methylated amorphous SiO2 with 2.8 Si-CH3/nm² and 1.4 OH/nm² (model of SiOCH), reaction CCTBA → Co2(CO)5(C6H10)* + CO (CCTBA = dicobalt hexacarbonyl tert-butylacetylene) at a full inhibitor layer of (dimethylamino)trimethylsilane (bound by SiMe3(NMe2) + H* → SiC3H9* + C2H7N; 0.7 per nm²), surface cell area 1.45 nm² by r2SCAN+rVV10 (remark: one patch of a glass that a learned potential made; the slab may have a lower form) → transition-state Co–O distance (reacting atoms) 2.21 Å, transition-state Co–C distance (reacting atoms) 2.64 Å